Simulation summary

compound & space group & case & theory & remark & ionisation energy [eV] \\
\hline
CmCl$_{3}$(10-10) surface & No. 176 & thickness t = 12.7 Å & r²SCAN & - & 7.95 \\
Pt$_{2}$S$_{3}$Se & - & ultrathin sheet & r²SCAN & - & 6.35 \\
PdSnSe4 & - & sheet & r²SCAN & - & 5.93 \\
Pb3CdSSe3 & Imm2 & sheet, 1 layer & rVV10 & doubtful & 4.83 \\